Simulation summary

DFT-r2SCAN run on Sc3HfPt2 (space group Pmc21) finished: plasma frequency ω_p = 2.24 eV, √⟨v_F²⟩ = 2.17 ×10⁵ m/s, ρ·λ = 23.6 ×10⁻¹⁶ Ω m², minimum unscreened plasma frequency = 1.86 eV, maximum plasma energy ħω_p = 2.58 eV, ρλ along the most favorable axis = 18.5 ×10⁻¹⁶ Ω m²